DFT results

## a-InGaZnO4 (cooling rate 270 K/ps), O atom (bonded to 1 In, 1 Ga and 1 Zn; 3.67 Å from the defect) at an O vacancy holding one H (charge +1; as H on metal; the missing O was bonded to 2 In and 2 Zn; nearest metals In at 1.9 Å, In at 2.4 Å, Zn at 2.8 Å, Zn at 2.8 Å and Zn at 3.0 Å)
r²SCAN results
remark: not checked against measurements; a learned potential made the glass; without the cell's charged background, about 0.2 eV higher per unit of positive charge; with the core hole its sign may differ
O 1s binding energy shift in the initial-state approximation, relative to the O mean in the pristine film: 0.35 eV
ΔE_B(O 1s, initial state) with respect to the same site in the defect-free cell: 0.37 eV

## amorphous form of Ga2O3, O atom (bonded to 3 Ga; 2.66 Å from the defect) (the lower in shift of 2 such) at an O vacancy holding one H (charge +1; as H on metal; the missing O was bonded to 3 Ga; nearest metals Ga at 1.7 Å, Ga at 1.9 Å, Ga at 2.5 Å, Ga at 3.1 Å and Ga at 3.5 Å)
r²SCAN results
remark: not checked against measurements; a learned potential made the glass; without the cell's charged background, about 0.2 eV higher per unit of positive charge; with the core hole its sign may differ
O 1s binding energy shift in the initial-state approximation, relative to the O mean in the pristine film: -0.44 eV
ΔE_B(O 1s, initial state) with respect to the same site in the defect-free cell: 0.21 eV